Calculated properties

hexagonal Li3H2 [P63/mmc, No. 194] was studied in r2SCAN meta-GGA, where its minimum ħω_p over polarizations equals 2.43 eV, its solar absorptance α_s (flat surface) equals 55 %, its plasmonic FOM (−Re ε/Im ε) at 633 nm equals 0.00, its reflectance at 633 nm equals 30 % and its T_vis (daylight, 10 nm thick film) equals 82 %.